* OH-terminated SiO2(101) (α-cristobalite, single silanols, 4.9 OH nm⁻²), etch step (*CH2)SiF(CH3)2 + HF(g) + NH3(g) → *CH3 + NH3(g) + SiF2(CH3)2(g) (HF breaking the last Si-C back bond, with NH3 as the proton's relay), supercell cross-section 1.63 nm²: r2SCAN+rVV10 change in zero-point energy from the adsorbed reactant to the transition state -0.02 eV, zero-point correction to the barrier measured from the separated reactants 0.18 eV, zero-point vibrational energy (ZPVE) correction to the reaction energy, with reactants and products at infinite separation 0.07 eV
* AlN(0001), with three F for every four top Al atoms, etch step *AlF + HCl(g) → *AlF-Cl + H (on 1 N), where Cl is shared with Al (HCl splitting its H-Cl bond), at a site with one Al that starts bonded to F at 1.67, N at 1.91, N at 1.93 and N at 1.93 Å, 1.00 nm² cell: r2SCAN+rVV10 (remark: the molecule first splits at other atoms; the polar slab has an unscreened field; the saddle covers only a later part of the step) change in zero-point energy from the adsorbed reactant to the transition state -0.09 eV, zero-point correction to the barrier measured from the separated reactants 0.00 eV
* pristine anatase TiO2(001), etch step (*Cl)2(*O)TiCl2 → the surface without it + TiCl4(g) (TiCl4 leaving; once the site has reacted with 4 HCl), 1.28 nm^2 surface supercell: r2SCAN+rVV10 (remark: it's only for a move to another site; the saddle may be that of another motion; the surface is metastable, as it has a lower form) zero-point energy correction to the barrier height 0.00 eV
* Ge(111):H, reaction GeH3SiH3(g) + H* → SiH3* + GeH4(g) (exchange with a surface group; the two bonds swap partners) at a surface Ge atom, periodic surface cell, 1.25 nm²: r2SCAN+rVV10 difference in zero-point energy between the transition state and the adsorbed state -0.06 eV, difference in zero-point energy between the transition state and the separated reactants -0.03 eV, ZPE shift of the initial-state adsorption energy (before reaction) 0.02 eV, ZPE contribution to the overall reaction energy, with reactants and products both at infinite separation -0.01 eV
* a-Si3N4 (NH2 areal density = 4.3 nm⁻², NH areal density = 4.3 nm⁻²), etch step (*N)SiF3 + HF(g) + H2O(g) → *NH + H2O(g) + SiF4(g) (HF breaking the last Si-N back bond, with H2O as the proton's relay; once the site has reacted with 2 HF), initial d(Si-F) = 1.58, 1.58, 1.58 Å and d(Si-N) = 1.67 Å at the reacting Si, 1.67 Å bond broken, cell area 1.16 nm²: r2SCAN+rVV10 (remark: a proton is already shared or passed in the adsorbed state; one patch of a glass that a learned potential made; one site of one small amorphous model; the surface is metastable, as it has a lower form) change in zero-point energy from the adsorbed reactant to the transition state -0.02 eV, ZPVE correction to ΔE_coads of the two molecules in the pre-reaction state 0.14 eV
* pristine Cu(110) surface, reaction SiH2Cl2 → SiH2Cl* + Cl* (dissociative adsorption), periodic surface cell, 1.08 nm²: r2SCAN+rVV10 difference in zero-point energy between the transition state and the adsorbed state -0.02 eV, difference in zero-point energy between the transition state and the separated reactants -0.06 eV, ZPE shift of the initial-state adsorption energy (before reaction) -0.04 eV
* otherwise H-covered InN(0001), reaction H2O(g) + C2H5* → OH* + C2H6(g) (exchange with a surface group; the molecule's H atom bonds to the surface group's C atom, and the rest of the molecule stays on the surface) at a surface In atom, H on three top atoms in four, a neighbouring In bears H, 1.30 nm² cell: r2SCAN+rVV10 difference in zero-point energy between the transition state and the adsorbed state -0.12 eV, difference in zero-point energy between the transition state and the separated reactants -0.02 eV, ZPE shift of the initial-state adsorption energy (before reaction) 0.10 eV, ZPE contribution to the overall reaction energy, with reactants and products both at infinite separation 0.06 eV
* H-terminated Ge(001)-(2×1), reaction Ge2H6(g) + H* → GeH3* + GeH4(g) (exchange with a surface group; the molecule's Ge atom gives one of its own H atoms to the leaving group, and takes the surface's) at a surface Sn atom next to Ge, periodic surface cell, 2.56 nm²: r2SCAN+rVV10 difference in zero-point energy between the transition state and the adsorbed state -0.10 eV, difference in zero-point energy between the transition state and the separated reactants -0.07 eV, ZPE shift of the initial-state adsorption energy (before reaction) 0.03 eV